Compound  Space group  Functional  Electric field gradient (EFG) Vzz at copper nuclei [×10²¹ V/m²]  EFG asymmetry (Cu)  Magnitude of e²qQ/h at the Cu site [MHz]  Highest zero-field quadrupole resonance frequency of the Cu nuclei [MHz]  Electric field gradient (EFG) Vzz at lead nuclei [×10²¹ V/m²]  EFG asymmetry (Pb)
ErCuPb  P6₃mc, no. 186  r2SCAN  -0.31  0.00  1.64  0.819  14.7  0.00